[r2SCAN meta-GGA] β-trisilicon tetranitride, at a pressure of 6 GPa: volumetric strain = -2.236 %
[r2SCAN meta-GGA] Zr2As (space group I4/mmm), at a pressure of 8 GPa: volumetric strain = -5.397 %
[r2SCAN+rVV10] BN (space group P-6m2), at 1.5 GPa: volumetric strain = -3.213 %
[r2SCAN meta-GGA] Mg4IrCu (space group I422), at a pressure of 7.5 GPa: volumetric strain = -8.164 %